DFT results

DFT-PBEsol gives monoclinic HfS2Se2Sn (No. 8) a unit-cell edge length a of 12.82 Å, a b lattice parameter of 7.473 Å, a cell length c of 7.332 Å and a β angle of the conventional unit cell of 123.8 °.